## freestanding ZrO2 membrane with (010) faces and 6 cation layers, derived from the polar oIII polymorph (Pca2_1), ε_biaxial = -3%, bare slab, polar axis ∥ [001]
r²SCAN+rVV10 results
remark: not checked against measurements
separation of cation layers 1 and 2 (layer 1 at the face with the higher vacuum level): 2.689 angstrom
separation of cation layers 2 and 3 (layer 1 at the face with the higher vacuum level): 2.768 angstrom
separation of cation layers 3 and 4 (layer 1 at the face with the higher vacuum level): 2.412 angstrom
separation of cation layers 4 and 5 (layer 1 at the face with the higher vacuum level): 2.756 angstrom
separation of cation layers 5 and 6 (layer 1 at the face with the higher vacuum level): 2.651 angstrom

## T-phase (P42/nmc) HfO2 (001) film with 2 layers of metal ions and vacuum on both sides, H2O adsorbed on both surfaces at 2 per 25 Å² each, indexed to lattice parameters 3.6, 3.6 and 5.2 Å
r²SCAN+rVV10 results
remark: not checked against measurements; the film left that phase as it relaxed, and what it became depends on the search
cation interlayer distance d_1,2, counted from the surface and averaged over the two sides of the slab: 2.528 angstrom

## freestanding Hf0.5Zr0.5O2 membrane with (100) faces and 6 cation layers, derived from the polar oIII polymorph (Pca2_1), [001] polar axis, layer-by-layer Hf/Zr ordering, peroxide-type O adsorption on both faces (1 added O per face per 26 Å²)
r²SCAN+rVV10 results
remark: not checked against measurements
distance between cation planes 1 and 2, counting from the positively polarised side: 2.626 angstrom
distance between cation planes 2 and 3, counting from the positively polarised side: 2.643 angstrom
distance between cation planes 3 and 4, counting from the positively polarised side: 2.636 angstrom
distance between cation planes 4 and 5, counting from the positively polarised side: 2.643 angstrom
distance between cation planes 5 and 6, counting from the positively polarised side: 2.639 angstrom